Compound & Space group & Case & Method & Remark & Migration barrier for diffusion along [010] (without zero-point energy) [eV] & Migration barrier for diffusion along [010] (with zero-point energy from r2SCAN) [eV] \\
\hline
MoN & Pnma, orthorhombic & migration of the helium interstitial & PBEsol on rescaled r2SCAN geometries & not checked against measurements & 1.15 & 1.11 \\